Y$_{3}$S$_{4}$ (yttrium sulfide) (C2/m, #12) by r²SCAN+rVV10 → energy width ΔE of the transparent range above the lowest plasmon resonance 1.59 eV, width of the hyperbolic energy window 0.01 eV, CIELAB chroma 12, CIE L* 39, a* -2, CIELAB b* -12
BaZr4S8 (R-3m) by r2SCAN → energy width ΔE of the transparent range above the lowest plasmon resonance 0.93 eV, width of the hyperbolic energy window 0.95 eV, CIELAB chroma 15, CIE L* 55, a* -4, CIELAB b* -14
Ca$_{3}$Zn intermetallic (Cmcm, #63) by r2SCAN → energy width ΔE of the transparent range above the lowest plasmon resonance 0.00 eV, width of the hyperbolic energy window 0.00 eV, CIELAB chroma 2, CIE L* 87, a* 1, CIELAB b* 2
MgHf$_{2}$N$_{3}$ (magnesium hafnium nitride) (Pnma, #62) by r2SCAN → energy width ΔE of the transparent range above the lowest plasmon resonance 1.02 eV, width of the hyperbolic energy window 0.00 eV, CIELAB chroma 47, CIE L* 61, a* 21, CIELAB b* 42
Y$_{4}$Bi$_{3}$Te (yttrium bismuth telluride) (I4/mmm, #139) by r2SCAN → energy width ΔE of the transparent range above the lowest plasmon resonance 0.00 eV, width of the hyperbolic energy window 0.00 eV, CIELAB chroma 1, CIE L* 68.3, a* -1, CIELAB b* 0.0
MgTi$_{4}$O$_{8}$ (magnesium titanium oxide) (F$\bar{4}$3m, #216) by r2SCAN → energy width ΔE of the transparent range above the lowest plasmon resonance 2.45 eV, CIELAB chroma 16, CIE L* 30, a* -4, CIELAB b* -16, minimum plasma energy over polarizations 0.91 eV
tantalum disulfide (P$\bar{6}$m2, #187) by r²SCAN+rVV10 → energy width ΔE of the transparent range above the lowest plasmon resonance 0.71 eV, width of the hyperbolic energy window 0.46 eV, CIELAB chroma 4, CIE L* 59, a* -1, CIELAB b* -3
ScHf2N3 (P-3m1) by r²SCAN+rVV10 → energy width ΔE of the transparent range above the lowest plasmon resonance 0.18 eV, width of the hyperbolic energy window 0.00 eV, CIELAB chroma 39, CIE L* 95, a* -12, CIELAB b* 37
HfZr$_{5}$N$_{6}$ (hafnium zirconium nitride) (C2/m, #12) by r2SCAN → energy width ΔE of the transparent range above the lowest plasmon resonance 0.16 eV, width of the hyperbolic energy window 0.00 eV, CIELAB chroma 8, CIE L* 97, a* -2, CIELAB b* 8
CuIn$_{2}$Se$_{4}$ (copper indium selenide) (Fd$\bar{3}$m, #227) by r²SCAN+rVV10 → energy width ΔE of the transparent range above the lowest plasmon resonance 0.00 eV, width of the hyperbolic energy window 0.00 eV, CIELAB chroma 9, CIE L* 51, a* -1, CIELAB b* -9
rock-salt scandium arsenide by r2SCAN → energy width ΔE of the transparent range above the lowest plasmon resonance 0.00 eV, width of the hyperbolic energy window 0.00 eV, CIELAB chroma 1, CIE L* 71, a* 0.00, CIELAB b* 1
Ca$_{3}$Sb$_{2}$O (Cmcm, #63) by r²SCAN+rVV10 → energy width ΔE of the transparent range above the lowest plasmon resonance 0.13 eV, width of the hyperbolic energy window 2.24 eV, CIELAB chroma 22, CIE L* 69, a* -6, CIELAB b* 21
Cu$_{2}$MnS$_{3}$ (copper manganese sulfide) (Fdd2, #43) by r2SCAN → energy width ΔE of the transparent range above the lowest plasmon resonance 0.16 eV, width of the hyperbolic energy window 0.00 eV, CIELAB chroma 19, CIE L* 48, a* -12, CIELAB b* -16
Y$_{2}$BiO$_{2}$ (yttrium bismuth oxide) (I4/mmm, #139) by r²SCAN+rVV10 → energy width ΔE of the transparent range above the lowest plasmon resonance 0.41 eV, width of the hyperbolic energy window 1.97 eV, CIELAB chroma 48, CIE L* 70, a* 25, CIELAB b* 41
indium monotelluride-II by r²SCAN+rVV10 → energy width ΔE of the transparent range above the lowest plasmon resonance 0.11 eV, width of the hyperbolic energy window 0.00 eV, CIELAB chroma 17, CIE L* 73, a* -10, CIELAB b* -13
AgMg$_{3}$Se$_{4}$ (silver magnesium selenide) (Pm$\bar{3}$m, #221) by r²SCAN+rVV10 → energy width ΔE of the transparent range above the lowest plasmon resonance 0.00 eV, width of the hyperbolic energy window 0.00 eV, CIELAB chroma 15, CIE L* 37, a* 13, CIELAB b* -9
Sr$_{3}$Al$_{2}$Ge$_{2}$ (strontium aluminum germanide) (Immm, #71) by r2SCAN → energy width ΔE of the transparent range above the lowest plasmon resonance 0.05 eV, width of the hyperbolic energy window 0.37 eV, CIELAB chroma 2, CIE L* 72, a* 0.00, CIELAB b* -2
Ho$_{3}$SnN (holmium tin nitride) (Pm$\bar{3}$m, #221) by r2SCAN → energy width ΔE of the transparent range above the lowest plasmon resonance 0.00 eV, width of the hyperbolic energy window 0.00 eV, CIELAB chroma 16, CIE L* 66, a* 15, CIELAB b* -5
ruthenium dioxide (P4$_{2}$/mnm, #136) by r2SCAN → energy width ΔE of the transparent range above the lowest plasmon resonance 0.35 eV, width of the hyperbolic energy window 0.00 eV, CIELAB chroma 50, CIE L* 67, a* 41, CIELAB b* 28
CsNd3Se4 (P63/mmc) by r²SCAN+rVV10 → energy width ΔE of the transparent range above the lowest plasmon resonance 0.83 eV, width of the hyperbolic energy window 0.63 eV, CIELAB chroma 30, CIE L* 38, a* 27, CIELAB b* -12
K$_{5}$C$_{3}$N$_{6}$ (Im$\bar{3}$m, #229) by r2SCAN → energy width ΔE of the transparent range above the lowest plasmon resonance 4.84 eV, width of the hyperbolic energy window 0.00 eV, CIELAB chroma 4, CIE L* 29, a* -1, CIELAB b* -4
KBa2Nb3O9 (P-3m1) by r2SCAN → energy width ΔE of the transparent range above the lowest plasmon resonance 2.34 eV, width of the hyperbolic energy window 0.00 eV, CIELAB chroma 48, CIE L* 21, a* 46, CIELAB b* -15
Hf$_{3}$TiN$_{4}$ (hafnium titanium nitride) (R$\bar{3}$m, #166) by r2SCAN → energy width ΔE of the transparent range above the lowest plasmon resonance 0.00 eV, width of the hyperbolic energy window 0.00 eV, CIELAB chroma 12, CIE L* 95, a* -1, CIELAB b* 12
Pr$_{3}$SbTe$_{2}$ (Immm, #71) by r²SCAN+rVV10 → energy width ΔE of the transparent range above the lowest plasmon resonance 0.00 eV, width of the hyperbolic energy window 0.00 eV, CIELAB chroma 10, CIE L* 57, a* -6, CIELAB b* -8